r2SCAN+rVV10 gives NaBa3GaAs2Te2 (space group P21/c) a mean atomic volume of 34.0 Å^3/atom.

DD-RSH-CAM with spin-orbit coupling predicts that ScGaO₃ (space group C2/m, no. 12) has a calculated band-gap energy of 6.79 eV.

HSE06 predicts that Th₂SnO₅ (space group P4/nmm, no. 129) has a ΔEf of -3.31 eV per atom.

r2SCANh predicts that Rb₃₁BaLaTi₇O₃₂ (space group P1, no. 1) has a ρ_calc of 4.00 g/cm³.

r2SCAN+rVV10 predicts that cinnabar (mercuric sulfide) (space group P3₂21, no. 154) has a bulk modulus B0 of 25 GPa. Measurements on it find a bulk modulus of 19.4 GPa (cinnabar, diamond-anvil powder XRD).

r2SCAN gives Y₄As₃Te (space group Pm-3m, no. 221) a ρ_calc of 5.70 g/cm³, an energy above the lowest-energy combination of other phases of 67 meV/atom, a cohesive energy (E_coh) of 5.16 eV per atom and a density of states at the Fermi energy of 0.20 per eV per atom.

r2SCAN+rVV10 gives Cs2AuGa7 (space group R-3m) a mean atomic volume of 29.1 Å^3/atom.

r2SCAN gives Cu₂C₃S₃ (space group P-1, no. 2) a mean atomic volume of 14.7 Å^3/atom.

r2SCAN predicts that the (01-15) surface plane of CuAl₂Cr₃S₈ (space group R3m, no. 160) has a surface energy per unit area of 0.73 J/m2.

r2SCAN+U gives NiAl₂SiO₆ (space group R3, no. 146) a ρ_calc of 4.60 g/cm³ and an energy above the lowest-energy combination of other phases of 85 meV/atom.

r2SCAN+rVV10 gives NbKrF7 (space group P21/c) a ρ_calc of 3.58 g/cm³, an energy above the lowest-energy combination of other phases of 20 meV/atom and a cohesive energy (E_coh) of 3.71 eV per atom.

a learned potential, on slabs that it relaxed and DFT didn't predicts that Sc₃AsTe (space group Pnma, no. 62) has a mean surface energy γ of the equilibrium morphology (slabs relaxed by ML force field, not by DFT) of 1.19 J/m2, an area fraction of the dominant facet family in the Wulff shape (MLIP-relaxed slabs, no DFT relaxation) of 24 %, a Wulff shape flatness (MLIP-relaxed slabs, no DFT relaxation) of 1.12, a Wulff shape elongation (MLIP-relaxed slabs, no DFT relaxation) of 1.03 and a sphericity Ψ of the Wulff construction from slabs optimized with a machine-learned interatomic potential and not with DFT of 0.96.

r2SCAN predicts that MgZnBe₂Se₄ (space group Pc, no. 7) has a ΔEf of -1.02 eV per atom.

r2SCAN predicts that the (11-20) surface plane of Sr₃Ca₃RhPd₂ (space group P-6, no. 174) has a surface energy per unit area of 0.59 J/m2.

HSE06 gives K₂Li₂TiO₄ (space group P2₁/c, no. 14) a calculated band-gap energy of 5.85 eV.

r2SCAN predicts that Nb₅Bi₂ (space group I4/mmm, no. 139) has a net spin moment of 0.00 μB/atom.

PET-MAD, on structures that it relaxed and DFT didn't gives the (111) surface of Sr4ON (space group P2/m) (remark: on (111), N next to Sr, H to N) a dissociative adsorption energy of NH₃ with fragments on neighboring sites, relaxed and evaluated with a machine-learned potential of -1.62 eV.

r2SCAN predicts that GaSi₃C₃N (space group Pm, no. 6) has a calculated lowest direct bandgap of 3.63 eV.

r2SCAN+rVV10 gives TaNF2 (space group P63/mmc) a mean atomic volume of 15.0 Å^3/atom.

r2SCAN predicts that the (010) surface plane of Sr₅Cu₁₂GeSi₆Se₂₄ (space group C2, no. 5) has a surface energy per unit area of 0.24 J/m2.

r2SCAN gives Rb₂NaTmF₆ (space group I4/m, no. 87) an ε∞ (r2SCAN) of 2.06.

rev-vdW-DF2 gives La₆(NH₂)₂As₅ (space group C2/m, no. 12) a mean atomic volume of 22.2 Å^3/atom.

HSE06 gives Rb₃NaRuBr₆ (space group R-3c, no. 167) a calculated band-gap energy of 3.18 eV.

r2SCAN predicts that Sc2AsP (space group P4/nmm) has a mean atomic volume of 19.7 Å^3/atom.